DFT results

a-SiO₂ (4.1 OH/nm²), reaction C5H13O3Si* + H* → C5H14O3Si at a full inhibitor layer of trimethoxy(propyl)silane (bound by Si(nPr)(OMe)3 + H* → SiC5H13O2* + CH4O; 2.8 per nm²), 1.45 nm² periodic slab model by rev-vdW-DF2//r2SCAN+rVV10 (remark: r2SCAN+rVV10 missed its lab check on layers' densities and losses; a higher saddle may lie on the way; one patch of a glass that a learned potential made; the slab has a lower form) => barrier height 3.30 eV
Si(111):H with one H per top Si, etch step (*Si)Ge(OH)3 + H2O(g) → *SiH + Ge(OH)4(g) (H2O breaking the last Ge-Si back bond), in-plane supercell area: 1.15 nm2 by ωB97M-V//r2SCAN+rVV10 with a CCSD(T) cluster correction (remark: r2SCAN+rVV10 missed its lab check on barriers) => activation barrier relative to the adsorbed state 2.17 eV, TS energy relative to separated reactants 1.72 eV, barrier for the reverse step, starting from the adsorbed products 1.76 eV